First-principles data

Formula, Symmetry, Functional, Density of states effective mass for electrons [m₀], Effective density of states in the conduction band at 300 K [cm^-3], Energy separation to the next conduction band of the same spin [eV], Hole density-of-states effective mass [m₀], Valence-band effective DOS at 300 K [cm^-3], Energy separation to the next valence band of the same spin [eV]
CoNa4O3, Cc, r2SCAN+U, 0.58, 1.1e+19, 1.02, 30, 4.1e+21, 0.00